First-principles data

At the r2SCAN+U level, Ag₂MnPdF₆ (P4/mmm, tetragonal) shows a calculated direct gap Eg^dir of 0.56 eV.
According to DFT-HSE06, Tl₃VO₄ (thallium(I) orthovanadate) (I4̄2m, tetragonal) has a calculated direct gap Eg^dir of 1.57 eV.